Simulation summary

## ScPtAl in Pnma
r2SCAN meta-GGA results
mass density: 8.47 g cm⁻³
decomposition energy ΔE_d (compound minus competing phases): -94 meV per atom
energy of cohesion: 5.67 eV atom⁻¹
N(E_F): 0.43 per eV per atom

## Sr12O11 in P2/m
r2SCAN meta-GGA results
mass density: 4.86 g cm⁻³
energy of cohesion: 5.07 eV atom⁻¹
N(E_F): 0.10 per eV per atom